First-principles data

[PBE+D3(BJ)] cinnabar-type mercury oxide, neutral interstitial mercury (Hg_i), O-rich environment, 24 atoms per supercell: E_form = 3.19 eV
[DFT (PBEsol)] CoPdNi (space group No. 156): net magnetic moment μ = 0.90 μB/atom
[revTPSS] ordered In0.75Al0.25As (010) surface (space group No. 8), 6.3 Å slab: EA = 4.70 eV
[optB88-vdW] Al2InGaTeSe3 (space group Cm), sheet, 2 layers: theoretical smallest direct gap = 1.539 eV
[DFT-LDA] spinel cadmium thioaluminate, neutral interstitial aluminum (Al_i), 28-atom supercell: maximum host-atom displacement = 1.730 Å
[DFT (PBE)] PdCoOSe (11-20) surface (space group No. 160), 6.3 Å slab: nearest-neighbor distance averaged over all atoms = 1.987 Å, slab thickness between the outermost nuclei = 5.198 Å, smallest interatomic separation = 1.789 Å
[PBE+rVV10L] LiNiSSe (11-20) surface (space group No. 156), 5.2 Å slab: work function = 4.79 eV
[DFT (PBEsol)] O3-NaScO2 (space group R-3m), Mg substituting for Sc, 1 in 7 (remark: doubtful: the moment doesn't fit the electron count, so bands are partly filled on this k-mesh): cell spin magnetic moment = 0.542 Bohr magnetons, largest on-site spin moment = 0.029 Bohr magnetons
[DFT (PBE)] nickel monosilicide, (001)-oriented film, thickness ≈ 11 Å, Ge substituted for the outermost Si: work function = 4.45 eV
[DFT-LDA] MgCdCr4Se8 (space group No. 216): CBM effective mass = 0.20 m₀
[PET-OMat-S (machine-learned potential)] Mo3CoB3 (space group No. 63), manganese-on-cobalt substitution (MnCo), substitution level 1/6: ΔE_sub = 0.25 eV
[DFT (PBEsol)] SnGe2 (space group No. 156) (remark: doubtful): D(E) averaged from about 0.4 eV below to about 0.4 eV above EF = 0.092 states/eV per atom
[PBE0@PBE] magnesium antimonate (100) surface (space group No. 136), 7.1 Å slab: valence band maximum below the vacuum level = 9.89 eV
[DFT (PBEsol)] MnFeCo2 (space group Immm), (010) surface, 6.1 Å film: work function = 4.58 eV
[PBE+D3(BJ)] Mo4S3Se2Te3 (space group No. 156), antimony-on-tellurium substitution (SbTe) (site 2 of 3), substitution level 1/9: cell parameter a = 3.286 Å, unit-cell parameter c = 25.71 Å, mean dopant-site bond length (CN = 3) = 2.765 Å, atomic volume change ΔΩ/Ω0 = -0.546 %
[PW91] Cd4HgTe5 (space group R3m), (11-20) surface, 4.6 Å film (remark: doubtful: it includes the strain energy of another functional's geometry): surface energy = 0.21 J m⁻²